Compound & Symmetry & Case & Method & Remark & Result \\
\hline
ReCoIn & I4mm & - & DFT (r2SCAN) & - & E$_{f}$ 0.29 eV/atom \\
Pd$_{2}$Pt$_{2}$Si & Cmmm & - & PBEsol+DMFT & - & largest persistent d-electron local moment in the paramagnet 0.029 μB; instantaneous d-shell moment (maximum over sites) 0.736 μB; mass enhancement m*/m 1.024 \\
Hg3ZnS2Se2 & Cmm2 & - & DFT-PBEsol & - & calculated band gap 0.00 eV \\
RaCaScNbO$_{6}$ & F$\bar{4}$3m & - & DFT (r2SCAN) & - & calculated band gap 3.25 eV \\
VSn2S3Te2Se & Cm & - & DFT (LDA) & - & near-E$_{F}$ spin polarization 47.60 %; maximum spin magnetic moment on a single atom 1.003 μB \\
ordered GeS$_{0.5}$Se$_{0.5}$ & - & atomically thin sheet & PET-OMat-S (machine-learned potential) & doubtful: it relaxed to a cell whose proportions differ from the given one's by over 8%; without LO-TO splitting & highest-frequency Γ mode without LO–TO splitting 299 1/cm \\
Mo$_{2}$IrNiSi$_{2}$ & F$\bar{4}$3m & 4 GPa & DFT (r2SCAN) & - & cell length a 11.32 angstrom; theoretical density 9.133 g/cm3; mean nearest-neighbour distance 2.394 angstrom; min. Ir–1NN distance 2.440 angstrom; d$_{max}$ from Ir to its first coordination shell 2.553 angstrom; relative volume change -1.765 % \\
Ca$_{3}$Ga$_{2}$O$_{6}$ & I4/mmm & - & DFT-PBEsol & - & calculated band gap 1.59 eV \\
Cs4CdBi2Cl12 & R-3m & - & MS0 & - & E$_{f}$ -1.59 eV/atom \\
PbSnCdSe$_{3}$ & I4mm & in the PbSnZnSe$_{3}$ lattice & HSEsol & - & density of states N(E) averaged over approximately E$_{F}$ ± 0.2 eV 0.044 states/eV per atom \\
ScRh$_{2}$Ga & Cmcm & - & HSE12s & - & density of states N(E) averaged over approximately E$_{F}$ ± 0.2 eV 0.367 states/eV per atom \\
Sn$_{2}$Te$_{3}$ & R$\bar{3}$m & in the Pt$_{2}$Te$_{3}$ lattice & hybrid DFT (HSE06) & doubtful & density of states N(E) averaged over approximately E$_{F}$ ± 0.2 eV 0.290 states/eV per atom \\
AuAgS$_{4}$ & P2/c & (001) biaxial strain, ε = +1% & hybrid DFT (HSE06) & - & d$_{max}$ from S to its first coordination shell 2.038 angstrom; ε$_{⊥}$ (normal to the (001) plane) -0.637 % \\
BaSrAgAs & F$\bar{4}$3m & - & hybrid DFT (HSE06) & - & theoretical density 5.525 g/cm3; mean nearest-neighbour distance 3.414 angstrom; cell length a 7.885 angstrom; As-site bond length averaged over the 8 nearest neighbours 3.414 angstrom \\
AlCo3 & Pm-3m & - & PET-OMat-S (machine-learned potential) & - & cell volume per atom 11.4 Å3/atom \\
MnAg$_{6}$Pt$_{2}$ & Immm & FM state & vdW-DF2 & - & density of states N(E) averaged over approximately E$_{F}$ ± 0.4 eV 0.355 states/eV per atom; near-E$_{F}$ spin polarization -19.88 %; maximum spin magnetic moment on a single atom 3.873 μB \\